Calculated properties

formula  case  method  remark  result
N on O's site in amorphous Ga-Zn oxide (Ga:Zn = 2:1)  at an O site originally bonded to Ga at 1.94 Å, Zn at 1.97 Å, Zn at 1.98 Å, Ga at 2.13 Å  HSE06 hybrid DFT  a learned potential made the glass; not checked against measurements, and a related check on crystals missed; a single hole may be bound too weakly; one site in one model; includes a lasting rearrangement of the glass  (1+/0) level's depth below the conduction band minimum 1.27 eV; (1+/0) level relative to the valence band maximum 1.82 eV
interstitial O in amorphous Ga2O3  at a site where it rests at charge 0 as a peroxide ion, with O bonded to Ga at 1.93 Å, Ga at 1.95 Å, and O bonded to Ga at 1.93 Å  r2SCAN meta-GGA  a learned potential made the glass; not checked against measurements, and a related check on crystals missed; a single hole may be bound too weakly; one site in one model; includes a lasting rearrangement of the glass  (0/1-) level's depth below the conduction band minimum 1.13 eV; (1-/2-) level's depth below the conduction band minimum 1.57 eV; (1-/2-) level relative to the valence band maximum 0.93 eV
Cl_O defect in a-Ga-Zn-O (Ga/Zn = 1/1)  at an O site originally bonded to Ga at 1.84 Å, Ga at 1.89 Å, Zn at 1.91 Å  r2SCAN meta-GGA  a learned potential made the glass; not checked against measurements; one site in one model; one of its charges may have a lower form; in a larger cell the conduction band may take its electrons; includes a lasting rearrangement of the glass  (1+/1-) level's depth below the conduction band minimum -0.19 eV
oxygen vacancy (V_O) in a-InGaZnO4  mean over 3 sites with 2 In + 1 Zn around the O site  HSE06 hybrid DFT  a learned potential made the glass; not checked against measurements; the RPA puts such levels lower in energy; some of its traps are shallow in r2SCAN, and may ionise in a larger cell  (2+/0) level's depth below the conduction band minimum 0.16 eV; CTL (+2/0) depth from the CBM, including any downhill hop at each charge 0.03 eV
3R-MoS2  Y-for-Mo substitution  DD-RSH-CAM  a charge may not be stable; this method missed its lab check  (2-/3-) level's depth below the conduction band minimum 0.16 eV
Cl_O defect in a-In-Ga-Zn-O with a cation ratio of In:Ga:Zn = 4:2:3  at an O site originally bonded to Ga at 1.82 Å, Zn at 1.97 Å, Zn at 2.02 Å, In at 2.26 Å  HISS  a learned potential made the glass; not checked against measurements; one site in one model; one of its charges may have a lower form; includes a lasting rearrangement of the glass  (1+/1-) level's depth below the conduction band minimum -0.68 eV
N_O defect in a-In-Ga-O (In/Ga = 1/5)  at an O site originally bonded to Ga at 1.86 Å, Ga at 1.89 Å, In at 2.08 Å  HSE06 (relaxed in HSE06)  a learned potential made the glass; not checked against measurements, and a related check on crystals missed; one site in one model  (0/1-) level's depth below the conduction band minimum 1.07 eV; (0/1-) level relative to the valence band maximum 2.21 eV
V_O in a-In-Ga-Zn-O (In:Ga:Zn = 2:1:1)  mean over sites  DD-PBE0  a learned potential made the glass; not checked against measurements; some of its traps are shallow in r2SCAN, and may ionise in a larger cell  (2+/0) level's depth below the conduction band minimum 0.07 eV
interstitial hydrogen in amorphous indium magnesium zinc oxide (In:Mg:Zn = 3:1:2)  mean over sites  r2SCAN meta-GGA  a learned potential made the glass; not checked against measurements; the RPA puts such levels lower in energy  thermodynamic transition level (+1/-1) below EC (only the hydride considered at q = -1) -1.15 eV
iron ad-atom on a free-standing single sheet of hexagonal BN  -  dielectric-dependent range-separated hybrid r2SCAN  the conduction band edge is a weakly bound state; such values missed their lab check  (1+/0) level's depth below the conduction band minimum 5.03 eV; (0/1-) level's depth below the conduction band minimum 1.22 eV
interstitial oxygen in amorphous indium zinc oxide (In:Zn = 2:1)  at a site where it rests at charge 0 as a peroxide ion, with O bonded to In at 2.11 Å, In at 2.23 Å, and O bonded to Zn at 1.97 Å, In at 2.20 Å  HSE06 hybrid DFT  a learned potential made the glass; not checked against measurements, and a related check on crystals missed; the RPA puts such levels lower in energy; one site in one model; includes a lasting rearrangement of the glass  (0/2-) level's depth below the conduction band minimum 0.74 eV
interstitial O2 in amorphous In-Ga-O (In:Ga = 3:1)  at a site beside a void where it rests at charge 0 as a triplet O2 molecule, with O bonded to In at 2.36 Å, and O bonded to In at 2.50 Å  HISS  a learned potential made the glass; not checked against measurements, and a related check on crystals missed; one site in one model; includes a lasting rearrangement of the glass  (1-/2-) level's depth below the conduction band minimum 0.59 eV